Calculated properties

Task: estimate the r2SCAN+rVV10 result for Na2Pb(OH)6 (R-3).
Answer: H NQCC (absolute value) 0.288 MHz and highest nuclear quadrupole resonance frequency of hydrogen 0.222 MHz

Q: What does r2SCAN+rVV10 give for C17H18Br2N2O (C2/c)?
A: The N NQCC (absolute value) is 5.44 MHz, the highest nuclear quadrupole resonance frequency of nitrogen is 4.15 MHz, the principal EFG component Vzz at the Br site is 75.7 ×10²¹ V/m², the quadrupole asymmetry parameter for bromine is 0.10, the Br NQCC (absolute value) is 565 MHz and the highest nuclear quadrupole resonance frequency of bromine is 283 MHz.

Q: What does r²SCAN give for CaBiCuS3 (P21/m)?
A: The Bi NQCC (absolute value) is 129 MHz, the highest nuclear quadrupole resonance frequency of bismuth is 21.2 MHz, the principal EFG component Vzz at the Cu site is 2.07 ×10²¹ V/m², the quadrupole asymmetry parameter for copper is 0.37, the Cu NQCC (absolute value) is 11.0 MHz and the highest nuclear quadrupole resonance frequency of copper is 5.64 MHz.

Task: estimate the r²SCAN result for Cu3S3Sr (P63/m).
Answer: Cu NQCC (absolute value) 25.6 MHz, highest nuclear quadrupole resonance frequency of copper 13.3 MHz, principal EFG component Vzz at the S site -5.77 ×10²¹ V/m², quadrupole asymmetry parameter for sulfur 0.57, S NQCC (absolute value) 9.69 MHz and highest nuclear quadrupole resonance frequency of sulfur 5.09 MHz

Q: What does r²SCAN give for RbKC2 (Pnma)?
A: The K NQCC (absolute value) is 2.44 MHz, the highest nuclear quadrupole resonance frequency of potassium is 1.33 MHz, the principal EFG component Vzz at the C site is -6.60 ×10²¹ V/m² and the quadrupole asymmetry parameter for carbon is 0.01.

Task: estimate the r²SCAN result for Be2H8MgPu (P-3).
Answer: Be NQCC (absolute value) 0.084 MHz and highest nuclear quadrupole resonance frequency of beryllium 0.043 MHz

Q: What does r2SCAN+rVV10 give for KPS5V (C2/m)?
A: The V NQCC (absolute value) is 6.28 MHz, the highest nuclear quadrupole resonance frequency of vanadium is 1.35 MHz, the principal EFG component Vzz at the P site is -1.95 ×10²¹ V/m² and the quadrupole asymmetry parameter for phosphorus is 0.92.

Task: estimate the r²SCAN result for Ca2NiRhGa (Imm2).
Answer: Ga NQCC (absolute value) 47.9 MHz and highest nuclear quadrupole resonance frequency of gallium 24.4 MHz

Task: estimate the r²SCAN result for AlKO8W2 (P-3m1).
Answer: Al NQCC (absolute value) 0.332 MHz, highest nuclear quadrupole resonance frequency of aluminum 0.100 MHz, principal EFG component Vzz at the W site 5.25 ×10²¹ V/m² and quadrupole asymmetry parameter for tungsten 0.00

Q: What does r²SCAN give for InPd2TiZn2 (P-3m1)?
A: The Pd NQCC (absolute value) is 77.2 MHz, the highest nuclear quadrupole resonance frequency of palladium is 23.2 MHz, the principal EFG component Vzz at the Zn site is 3.92 ×10²¹ V/m², the quadrupole asymmetry parameter for zinc is 0.01, the Zn NQCC (absolute value) is 11.6 MHz and the highest nuclear quadrupole resonance frequency of zinc is 3.47 MHz.

Task: estimate the r2SCAN+rVV10 result for C16H20INO2 (P-1).
Answer: I NQCC (absolute value) 115 MHz and highest nuclear quadrupole resonance frequency of iodine 32.4 MHz

Q: What does r²SCAN give for InPdRh2Sc4 (R-3m)?
A: The In NQCC (absolute value) is 9.46 MHz and the highest nuclear quadrupole resonance frequency of indium is 1.58 MHz.

Task: estimate the r²SCAN result for AlS5Sr2Ti (Cmc21).
Answer: Ti NQCC (absolute value) 35.9 MHz and highest nuclear quadrupole resonance frequency of titanium 7.67 MHz

Q: What does r²SCAN give for PbPdUO6 (P-31c)?
A: The O NQCC (absolute value) is 6.85 MHz and the highest nuclear quadrupole resonance frequency of oxygen is 2.00 MHz.

Task: estimate the r2SCAN+U result for F7LuV (P21/m).
Answer: V NQCC (absolute value) 7.84 MHz and highest nuclear quadrupole resonance frequency of vanadium 1.68 MHz

Task: estimate the r²SCAN result for Al2LaPd4Zn (R-3m).
Answer: Zn NQCC (absolute value) 2.44 MHz, highest nuclear quadrupole resonance frequency of zinc 0.731 MHz, principal EFG component Vzz at the Al site 1.76 ×10²¹ V/m², quadrupole asymmetry parameter for aluminum 0.00, Al NQCC (absolute value) 6.23 MHz and highest nuclear quadrupole resonance frequency of aluminum 1.87 MHz

Task: estimate the r²SCAN result for BiCaO6Ru (P-31c).
Answer: Bi NQCC (absolute value) 174 MHz, highest nuclear quadrupole resonance frequency of bismuth 28.9 MHz, principal EFG component Vzz at the Ru site 1.03 ×10²¹ V/m², quadrupole asymmetry parameter for ruthenium 0.27, Ru NQCC (absolute value) 11.4 MHz and highest nuclear quadrupole resonance frequency of ruthenium 3.39 MHz

Task: estimate the r2SCAN+rVV10 result for C19H15NOS2 (P21).
Answer: N NQCC (absolute value) 3.07 MHz and highest nuclear quadrupole resonance frequency of nitrogen 2.50 MHz

Task: estimate the r²SCAN result for Bi2CSc2Ti2 (I4/mmm).
Answer: Ti NQCC (absolute value) 62.2 MHz, highest nuclear quadrupole resonance frequency of titanium 13.3 MHz, principal EFG component Vzz at the C site 0.54 ×10²¹ V/m², quadrupole asymmetry parameter for carbon 0.16, principal EFG component Vzz at the Bi site 3.21 ×10²¹ V/m² and quadrupole asymmetry parameter for bismuth 0.31

Q: What does r²SCAN give for ZrTa (P4/nmm)?
A: The Ta NQCC (absolute value) is 1209 MHz and the highest nuclear quadrupole resonance frequency of tantalum is 259 MHz.

Q: What does r²SCAN give for Au3BiSr4 (I4/mmm)?
A: The Bi NQCC (absolute value) is 87.3 MHz and the highest nuclear quadrupole resonance frequency of bismuth is 14.6 MHz.

Q: What does r²SCAN give for ScTa2Mn9 (R-3m)?
A: The Ta NQCC (absolute value) is 264 MHz and the highest nuclear quadrupole resonance frequency of tantalum is 53.4 MHz.

Q: What does r²SCAN give for Al2CoIr (P4/mmm)?
A: The Al NQCC (absolute value) is 3.68 MHz and the highest nuclear quadrupole resonance frequency of aluminum is 0.998 MHz.

Q: What does r²SCAN give for Ga2LaRhRu (I-4m2)?
A: The Ru NQCC (absolute value) is 80.9 MHz, the highest nuclear quadrupole resonance frequency of ruthenium is 24.3 MHz, the principal EFG component Vzz at the Rh site is 9.41 ×10²¹ V/m², the quadrupole asymmetry parameter for rhodium is 0.00, the principal EFG component Vzz at the Ga site is -2.64 ×10²¹ V/m² and the quadrupole asymmetry parameter for gallium is 0.57.